Calculated properties

r²SCAN ΔSCF on r²SCAN+rVV10 geometries gives a surface N atom (bonded to 2 H and 2 Si; donating 2 H bonds to O; 1.3 Å below the adsorbate-free surface's top heavy atom) beside intact adsorbed BCl3 on OH- and NH-covered beta-phase Si3N4(0001) (6.0 and 6.0 per nm², respectively) (coverage 0.67 per nm²) (remark: its lab check passed, but had no case like this; the surface is metastable, as it has a lower form; a bond of the surface opens) a N 1s core-level binding energy (CLBE, from the surface's pre-adsorption vacuum level, aligned to one measured peak) of 405.68 eV, a N 1s binding energy shift relative to the substrate peak of 2.86 eV, an initial-state contribution to the N 1s core-level shift relative to the substrate peak of 2.21 eV and a final-state relaxation term in BE(N 1s) − BE(substrate N 1s) of 0.65 eV.